Computed values

formula; space group; method; average volume per atom [Å3/atom]
MgZrTi2; P4mm; DFT (r2SCAN); 20